DFT results

WMoO6, 2D sheet | PBEsol | hole effective mass (harmonic mean over directions): 1.226 m₀
InGa2Al3N6 (P31m) | PBE | calculated electronic band gap: 2.0 eV
Mg6SnZnSe8 (C2/m), -1% biaxial strain in the (001) plane | PBE | maximum distance from Se to its first-shell neighbors: 2.906 Å | strain along the (001) plane normal: 0.683 %
Nb3V3As2 (R32, no. 155) | SevenNet-l3i5 (machine-learned potential) (remark: without LO-TO splitting) | highest-frequency Γ mode without LO–TO splitting: 266 cm-1
Ca3P2 (P-3m1), +1% uniaxial strain along [11-20] | PBEsol | lattice parameter a: 4.738 Å | lattice parameter c: 6.447 Å | D_calc: 2.408 g/cm3 | mean NN distance: 2.868 Å | shortest center-to-vertex distance in the Ca coordination polyhedron: 2.816 Å | maximum distance from Ca to its first-shell neighbors: 3.446 Å [expt.: unstrained Ca3P2 (tetragonal): density 2.51 g/cm³ (288 K)]
Ge2HfTiO6 (Fm-3m, no. 225) | r2SCAN | D_calc: 6.256 g/cm3 | mean NN distance: 2.113 Å | lattice parameter a: 7.918 Å | average distance from the Ge site to its 12 nearest neighbors: 2.800 Å
Mn2FeCo (Pmmm, no. 47), +1.5% biaxial strain parallel to (001) | SevenNet-l3i5 (machine-learned potential) (remark: doubtful: it relaxed to a cell whose proportions differ from the given one's by over 8%) | strain energy: 8.182 meV per atom | avg. in-plane stress (+ = tension): 7.614 GPa
In4SbP3 (P-43m, no. 215), using the In4SbAs3 cell parameters | LDA | G_H: 27.91 GPa | Young's modulus (Voigt–Reuss–Hill average): 68.97 GPa | C11: 69.64 GPa | C12: 30.34 GPa | C44: 35.32 GPa | VRH Poisson's ratio: 0.235
Mg3ZnO4 (P-6m2, no. 187) | PW91 | E_f: -2.4 eV/atom
NiMn (P4/mmm, no. 123), using the NiPt cell parameters | LDA | electronic DOS in a window of about ±0.2 eV centered on the Fermi energy: 1.277 states/eV per atom | average electron speed at the Fermi level: 2.742 10⁵ m/s | spin polarization P close to the Fermi level: 7.73 % | maximum local spin moment: 3.168 Bohr magnetons
Sn3SiC4 (P-43m), P-42m order | HSE06 | calculated electronic band gap: 2.5 eV
NbPtAl2 (Pmc2_1, no. 26) | PBEsol | E_f: -0.5 eV/atom
ZnHgTe2 (P-4m2, no. 115) | r2SCAN+D3(BJ)-ATM | volume per atom: 31 Å³/atom
TiNbGe4 (F222, no. 22) | revPBE | electronic DOS in a window of about ±0.2 eV centered on the Fermi energy: 0.375 states/eV per atom
BaPbHf2O6 (P4/mmm, no. 123) | WC (remark: doubtful) | CBM effective mass: 0.82 m₀
Hf2TiSe3Te3, 2D sheet, under an in-plane biaxial strain of +1% | PBE | electronic DOS in a window of about ±0.2 eV centered on the Fermi energy: 0.231 states/eV per atom | strain energy: 1.399 meV per atom | mean in-plane 2D stress (positive = tensile): 0.596 N/m
Al4HfZrC5 (R3m) | PBEsol | volume per atom: 12 Å³/atom
Pb2AlTaO6 (P4/mmm) | PBE (remark: without LO-TO splitting) | highest-frequency Γ mode without LO–TO splitting: 702 cm-1
HfGeSn3S5Se5 (P3m1, no. 156) | HSE06 | calculated E_g^dir: 1.034 eV
InGaS3 (Cm, no. 8), +1.5% biaxial strain parallel to (010) | LDA | CBM effective mass: 0.16 m₀
HfNb3O8 (Pmmm, no. 47), -0.8% biaxial strain parallel to (001) | PBE | electronic DOS in a window of about ±0.4 eV centered on the Fermi energy: 0.453 states/eV per atom | strain energy: 2.194 meV per atom | avg. in-plane stress (+ = tension): -4.384 GPa
La4Ti3O12 (R-3, no. 148) | PBEsol | lattice parameter a: 5.532 Å | lattice parameter c: 25.94 Å | D_calc: 6.458 g/cm3 | mean NN distance: 2.015 Å [expt.: a = 5.551, c = 26.178 Å (12R)]
alpha-PbO2-type TiO2, +1% strain applied along the [001] axis | Buckingham (force field) (remark: without LO-TO splitting) | highest-frequency Γ mode without LO–TO splitting: 842 cm-1 [expt.: unstrained TiO2 (rutile, P42/mnm): highest zone-centre phonon 826 cm⁻¹ (B2g, highest Raman-active mode)]
TiTaAlC (P-3m1) | PBE | calculated electronic band gap: 0.0 eV